Simulation summary

[BEEF-vdW] GaCuMn (P-6m2), (11-20) facet, 8.1 Å thick film: net magnetization = 1.07 μ_B/atom
[vdW-DF-cx] AlCuCo (P2_1/m), (100) facet, 15.4 Å thick film: net magnetization = 0.45 μ_B/atom
[HSE06] EuAgSeF (P4/nmm): net magnetization = 1.75 μ_B/atom
[LDA] TiNaCs2Br6 (Fm-3m), (110) facet, 11.5 Å thick film: net magnetization = 0.10 μ_B/atom